Calculated properties

With r2SCAN meta-GGA, we obtain for a (010)-oriented surface of monoclinic Ca1 Co1 N3 in C2/m, #12 (Ca1 Co1 N3 termination above Ca1 Co1 N3, from the bulk band edges) an EA of 2.5 eV. Calculations on a (001)-oriented surface of alpha-MnSO4 (a half-occupied layer of Mn termination above O, from the bulk band edges) with r²SCAN+U yield an EA of 1.0 eV.